First-principles data

Formula  Symmetry  Case  Theory  Remark  Result
m-ZrO2  -  substitutional N impurity at the O site complexed with a substitutional C impurity at the O site (NO–CO), charge +2, spin 1/2, on the O site with 3 Zr at a mean 2.09 Å and the O site with 3 Zr at a mean 2.09 Å, about C1 symmetry, nucleus: O with 4 Zr at 2.12 to 2.37 Å, 3.53 Å from the atom with the most spin  r2SCAN on HSE06 geometries  in a test radical the isotropic part was over 25% off the all-electron value  isotropic ¹⁷O hyperfine constant A_iso -5.68 MHz; ¹⁷O dipolar hyperfine coupling T (A∥ = a_iso + 2T) -1.69 MHz
W  Im-3m  free-standing 1.12 nm thick (110) film, 5 atomic layers, with 7 O atoms/nm² adsorbed in an ordered layer on the top face, 300 K, current along [001]  RPBE on rescaled r2SCAN geometries  not checked against measurements  Sharvin conductance per width G_Sh/W at a Fermi-level offset of -0.2 eV 11.1 G₀/nm; Sharvin conductance per width G_Sh/W at a Fermi-level offset of -0.1 eV 10.7 G₀/nm; Sharvin conductance per width G_Sh/W at a Fermi-level offset of +0.1 eV 12.0 G₀/nm; Sharvin conductance per width G_Sh/W at a Fermi-level offset of +0.2 eV 11.6 G₀/nm
(-111)-oriented monoclinic HfO2 after surface hydroxylation (2.3 × 10¹⁴ terminal and 2.3 × 10¹⁴ bridging OH groups/cm²)  -  O atom (in AlClHO; bonded to H and Al, and to Hf of the surface) of the adsorbed product of the step O-AlMeCl* + H2O → O-AlCl(OH)* + CH4 (earlier: AlMe2Cl monomer binds at O-H and loses Me as CH4), areal coverage of 0.76 per square nanometer  r2SCAN on r2SCAN+rVV10 geometries  the product may have lower forms  atoms-in-molecules (AIM) charge on O in the ground state -1.43 e; final-state Bader charge of O, including the core-hole charge -1.01 e; screening electrons gained by the adsorbate with the core hole (Bader count, which overstates charge transfer) 0.20
In-Ga-Zn oxide (amorphous, 3:1:1 metal atomic ratio)  -  O atom (of a hydroxyl; neighbours Zn at 2.10 Å (which has 3 O), In at 2.30 Å (6 O), In at 2.36 Å (6 O); H at 0.981 Å; 0.98 Å from the defect) at interstitial H (charge -1; as a hydroxyl; nearest metals In at 2.6 Å, Zn at 2.8 Å, In at 2.8 Å, In at 2.9 Å and In at 3.0 Å)  r2SCAN  such values missed their lab check; a learned potential made the glass; it may ionize in a larger cell; metals trap two of the electrons, and in HSE06 such forms are almost never as stable as charge +1; includes a lasting rearrangement of the glass  ¹⁷O NMR quadrupolar coupling parameter C_Q -5.69 MHz; asymmetry η_Q of the quadrupole coupling tensor 0.29
rutile GeO2  P42/mnm  As on O's site, with the pure elements as reservoirs  HSE06  an unsure finite-size correction; not checked against measurements  defect formation energy with E_F halfway between the VBM and CBM 6.69 eV; equilibrium charge state for a mid-gap Fermi level 5 e; formation energy at the VBM for charge state +5 -2.75 eV
amorphous In-Zn oxide (In:Zn = 1:2)  -  Zn atom (neighbours O at 1.88, 1.99 and 2.00 Å; H at 1.68 Å; nearest metal Zn at 2.80 Å; 1.68 Å from the defect) at an O vacancy with two H 4.3 Å away (charge 0; as two H on metals; the missing O was bonded to 4 In; the metals nearest to the vacant site are In at 2.2 Å, In at 2.7 Å, In at 2.7 Å, In at 2.9 Å and Zn at 3.0 Å)  HSE06 on r2SCAN geometries  such values missed their lab check; a learned potential made the glass; includes a lasting rearrangement of the glass  QCC C_Q for Zn-67 -11.4 MHz; asymmetry η_Q of the quadrupole coupling tensor 0.84
gas-phase abstraction reaction of O atoms with Sn(CH3)4 to give Sn(CH2)(CH3)3 and OH  -  -  transition-state theory with Eckart tunneling on ωB97M-V//ωB97X-D3(BJ)  -  log₁₀ of the second-order rate constant (cm³ molecule⁻¹ s⁻¹) in the infinite-pressure limit at 100 °C -13.4; log₁₀ of the second-order rate constant (cm³ molecule⁻¹ s⁻¹) in the infinite-pressure limit at 200 °C -13.0; log₁₀ of the second-order rate constant (cm³ molecule⁻¹ s⁻¹) in the infinite-pressure limit at 300 °C -12.6; log₁₀ of the second-order rate constant (cm³ molecule⁻¹ s⁻¹) in the infinite-pressure limit at 400 °C -12.4
decomposition of Al(CH3)3* to Al(CH3)2* + CH3* on CH3-covered Al/Ni-terminated NiAl(110) at 5.3 CH3/nm²  -  A = 0.94 nm²  RPBE//rev-vdW-DF2  the saddle has no imaginary mode on a rigid slab  E_a,rev (from separately adsorbed products) 0.44 eV
N_Si defect near the polar-face SiO2/4H-SiC interface  -  in 4H-SiC at a depth of 0.6 Å from its C-face (000-1) interface with SiO2 (no. 2), 4 C in the site's first shell  HSE06  one site in one model; shallow levels aren't counted; includes a wider rearrangement of the stack  trap charge state in equilibrium with E_F at E_v of 4H-SiC 1 e; equilibrium charge state at E_F = E_C in 4H-SiC -1 e
In-Ga-Zn oxide (amorphous, 1:4:1 metal atomic ratio)  -  O atom (neighbours Ga at 1.83 Å (which has 4 O), Ga at 1.90 Å (5 O), Zn at 2.20 Å (5 O)), lower-energy rearrangement of defect-free quenched sample 4, with a broadening of 1 eV, photon energies calibrated to the peak measured for ZnO  LAK with a full core hole on r2SCAN geometries  not checked against measurements; a learned potential made the glass  O K-edge absorption cross section at the 1st of 2 peaks 1.44 Mb; O K-edge XAS peak cross-section (peak 2 of 2) 0.59 Mb
solid Lu(hmds)(C10H9)2 (C10H9 has SMILES Cc1cc2cccc[c-]2c1)  -  molecular solid, P21/c, 4 f.u. per primitive cell, assumed isostructural with the gadolinium analogue  rev-vdW-DF2  -  average Lu-N bond distance 2.153 Å; average Lu-C bond distance 2.621 Å; shortest nonbonded H...H distance between molecules 2.06 Å; nearest C–H distance between neighboring molecules 2.81 Å; shortest nonbonded C...C distance between molecules 3.43 Å
PtSe2 monolayer supported on a polar α-In2Se3-like In2Te3 monolayer  -  2×2/√3×√3 stacking, 30° rotation, mismatch taken up by the polar layer, its sixfold-coordinated side facing PtSe2 and its dipole pointing away  rev-vdW-DF2  not checked against measurements; sensitive to the choice of valence shells  interlayer E_bind 15.56 meV/Å^2; distance from the top atomic plane of the lower layer to the bottom atomic plane of the upper layer 3.310 Å